First-principles data

Calculations on WC-type tantalum nitride ((0001) single crystal, in-plane transport perpendicular to [11-20], fully diffuse surface scattering (p = 0)) with r2SCAN + a Boltzmann size-effect model (remark: not checked against measurements; its bulk resistivity comes from a calculation that missed its lab check) yield a ρ_film (5 nm, 295 K) of 152 μΩ-cm, a ρ_film (10 nm, 295 K) of 99.7 μΩ-cm and a ρ_film (20 nm, 295 K) of 68.4 μΩ-cm.
Calculations on the reaction SiCl2(g) + Cl* → SiCl3* (insertion in a surface bond) at a surface Si atom on chlorine-passivated silicon (001) surface with 2×1 periodicity (periodic surface cell, 2.36 nm²) with HSE06-D3(BJ)//r2SCAN+rVV10 (remark: not checked against measurements) yield a pre-reaction adsorption energy, negative when bound of -0.37 eV and a reaction energy from separated reactants to product of -1.75 eV.
Calculations on the reactant complex of the gas-phase oxidative addition Ir(C2H4)(acac) + H2O → IrH(C2H4)(acac)(OH) (singlet; acac: acetylacetonate) with ωB97X-D3(BJ) yield an O-H internuclear distance for the bond broken in going from reactants to products of 0.97 Å, a Mayer bond order of the reaction's scissile O–H bond of 0.95, an iridium–oxygen distance for the bond that the reaction forms of 2.14 Å, a Mayer bond order (MBO) of the Ir–O bond created during the reaction of 0.40, an iridium–hydrogen distance for the bond that the reaction forms of 2.52 Å and a Mayer bond order (MBO) of the Ir–H bond created during the reaction of 0.00.
Calculations on the gas-phase dissociative electron attachment e⁻ + GeMe2Cl2 → GeMe2Cl + Cl⁻ with CCSD(T)//ωB97X-D3(BJ) (remark: not checked against measurements) yield a thermochemical threshold at 0 K of 0.78 eV.
Calculations on the gas-phase dissociation FeI(CO)3 → FeI(CO)2 + CO with ωB97M-V//ωB97X-D3(BJ) (remark: not checked against measurements; far from the other functionals; a ground state's spin is unsure) yield a dissociation energy at 0 K of 0.59 eV.
Calculations on the reaction [C5H13O2Si]* + Ru(PhEt)(Et-chd) → [C5H13O2Si]Ru(PhEt)* + Et-chd (Ru(PhEt)(Et-chd) = (1-ethyl-1,4-cyclohexadiene)(ethylbenzene)ruthenium) at a full inhibitor layer of trimethoxy(propyl)silane (bound by Si(nPr)(OMe)3 + H* → SiC5H13O2* + CH4O; 2.8 per nm²) on amorphous SiO₂ with 4.1 OH per 100 Å² of surface (simulation cell cross-section 1.45 nm²) with rev-vdW-DF2//r2SCAN+rVV10 (remark: not checked against measurements; crowded by its periodic images; from a constrained structure, not a true saddle; one patch of a glass that a learned potential made; the constraint may raise the top; the slab has a lower form; the true top may be higher) yield an activation energy from the adsorbed state of 3.00 eV.
Calculations on the reaction [Cu(C₃H₃O₄)(H₂O)₄]⁺ ⇌ [Cu(C₃H₂O₄)(H₂O)₃] + H₂O + H⁺ in aqueous solution (ligand, in any protonation state: malonate) with r2SCAN-D4/SMD//B3LYP-D4 with no outer waters and a literature proton hydration energy (remark: the same calculation in ωB97M-V/SMD missed its lab check; the method's mean absolute error on like measurements is 4.0 log units) yield a pKa value at 25 °C of -2.7.
With DLPNO-CCSD(T)/CBS//B3LYP-D4 plus ωB97M-V/SMD solvation with no outer waters, we obtain for the formation of [Zn(NH₃)₂(H₂O)₄]²⁺ from [Zn(NH₃)(H₂O)₅]²⁺ and NH₃ in aqueous solution with release of H₂O (remark: the same calculation in ωB97M-V/SMD missed its lab check; the method's mean absolute error on like measurements is 9.5 log units) a base-10 logarithm of the binding constant K at 25 °C of 4.1.